DFT results

r²SCAN+U run on rhombohedral VNaF3 (space group R3c) finished: density = 3.45 g/cm³, energy above competing phases = 12 meV/atom
r2SCAN run on orthorhombic PtW (space group Pmma) finished: density = 20.63 g/cm³, energy above competing phases = 18 meV/atom, cohesive energy = 7.07 eV/atom, states at Fermi level = 0.60 per eV per atom
r²SCAN+D4 run on triclinic SbIBr2Cl8 (space group P-1) finished: density = 3.17 g/cm³, energy above competing phases = 59 meV/atom
r²SCAN+U run on orthorhombic vanadium oxydibromide (VOBr2) (space group Ama2) finished: density = 4.18 g/cm³
r2SCAN run on NaPrMn2O6 (space group R32) finished: density = 5.89 g/cm³, energy above competing phases = 5 meV/atom
PBE run on orthorhombic vanadium antimonide (VSb) (space group Cmcm) finished: density = 6.90 g/cm³, energy above competing phases = 86 meV/atom, cohesive energy = 4.09 eV/atom, states at Fermi level = 0.38 per eV per atom
r2SCAN run on cubic Fe4ThP12 (space group Im-3) finished: density = 5.83 g/cm³, energy above competing phases = -38 meV/atom, cohesive energy = 4.44 eV/atom
r²SCAN+U run on orthorhombic TiCrNaO4 (space group Pnma) finished: density = 4.33 g/cm³, energy above competing phases = -4 meV/atom
r²SCAN+rVV10 run on ZrF3 (space group P63/mcm) finished: density = 4.30 g/cm³, energy above competing phases = 383 meV/atom, cohesive energy = 5.61 eV/atom, states at Fermi level = 0.02 per eV per atom; vs measured: ZrF3 (phase not stated): density = 4.26 g/cm³
r2SCAN run on cubic sodium thioarsenate (Na3AsS4) (space group I-43m) finished: density = 2.59 g/cm³, energy above competing phases = -26 meV/atom, cohesive energy = 3.16 eV/atom
r²SCAN+rVV10 run on RbMgPdF5 (space group Imma) finished: density = 4.37 g/cm³, energy above competing phases = 23 meV/atom, cohesive energy = 4.23 eV/atom
PBE run on Tc3Co3BP2 (space group P-62m) finished: density = 8.94 g/cm³, energy above competing phases = 63 meV/atom, cohesive energy = 5.87 eV/atom, states at Fermi level = 0.91 per eV per atom